{"compound": "Ti8CN7", "space_group": "Fm-3m", "method": "r2SCAN", "calculated band gap [eV]": 0.00}